Task: estimate the vdW-DF3-opt1 result for intermetallic Y4Au3Cd (P4/mmm, No. 123).
Answer: electronic DOS in a window of about ±0.2 eV centered on the Fermi energy 0.701 states/eV per atom

Q: What does r²SCAN+rVV10 give for PtAu2Zn (P4mm)?
A: The electronic DOS in a window of about ±0.2 eV centered on the Fermi energy is 0.280 states/eV per atom and the average band velocity magnitude at EF is 10.46 10⁵ m/s.

Q: What does EAM (force field) give for Ti5Al2 (C2/m) (at 6 GPa) (remark: doubtful: it relaxed to a cell whose proportions differ from the given one's by over 8%; without LO-TO splitting)?
A: The maximum zone-center phonon frequency (no LO-TO splitting) is 404 cm^-1.

Task: estimate the LDA result for KGaAsH (P3m1).
Answer: volume 19.9 A^3/atom

Q: What does CHGNet 0.3.0 (machine-learned potential) give for MgTi2Rh (P4mm) (at 6 GPa) (remark: doubtful: it relaxed to a cell whose proportions differ from the given one's by over 8%)?
A: The volume is 15.7 A^3/atom.

Task: estimate the PBEsol result for intermetallic Hf3ZrMo6Cr2 (R3m, No. 160) (remark: without LO-TO splitting).
Answer: maximum zone-center phonon frequency (no LO-TO splitting) 347 cm^-1

Task: estimate the r²SCAN+D3(BJ) result for monoclinic GaTe (C2/m) (+1.5% uniaxial strain along [010]).
Answer: longest Te bond length in the first coordination shell 2.689 angstrom and mean transverse normal strain -0.455 %

Task: estimate the LDA result for cesium cadmium tin silicide (Cs4Cd2SnSi) (Amm2, No. 38).
Answer: lowest ω_opt(Γ) (< 0 if imaginary) 33.41 cm^-1

Task: estimate the PET-OMAD-S (machine-learned potential) result for GeSi2 (Imma) (-3% biaxial strain in the (001) plane).
Answer: strain energy 16.37 meV per atom and mean in-plane normal stress in the tension-positive convention -4.384 GPa

Task: estimate the PBEsol result for magnesium cadmium zinc oxide (Mg5CdZn2O8) (P4/mmm, No. 123) (2.5 GPa).
Answer: volume 9.9 A^3/atom

Q: What does PET-MAD-S 1.6 (machine-learned potential) give for zirconium tungsten oxide (Zr3WO8) (P1, No. 1)?
A: The volume is 11.4 A^3/atom.

Task: estimate the PET-OMAD-S (machine-learned potential) result for Ga5In3P2As6 (R3m, No. 160) (under +3.6% shear between [1-100] and [0001]).
Answer: strain energy 2.632 meV per atom and shear stress σs 0.953 GPa

Q: What does r2SCAN give for Al2Ga3AsSb4 (Imm2, No. 44) (remark: without LO-TO splitting)?
A: The maximum zone-center phonon frequency (no LO-TO splitting) is 346 cm^-1.

Q: What does PBEsol give for Lu2C3N6 (R-3c, No. 167) (-0.8% uniaxial strain parallel to [1-100])?
A: The lowest ω_opt(Γ) (< 0 if imaginary) is 52.49 cm^-1, the one-third of the trace of the high-frequency dielectric tensor is 3.959 and the zero-frequency electronic refractive index (directional average) is 1.990.

Task: estimate the HSE06 result for molybdenum nitride (Mo2N) (Pmmn, No. 59).
Answer: electronic DOS in a window of about ±0.4 eV centered on the Fermi energy 0.290 states/eV per atom

Task: estimate the r2SCAN result for CdPbCaO2ICl (Cm, No. 8).
Answer: formation energy from the elements -1.79 eV/atom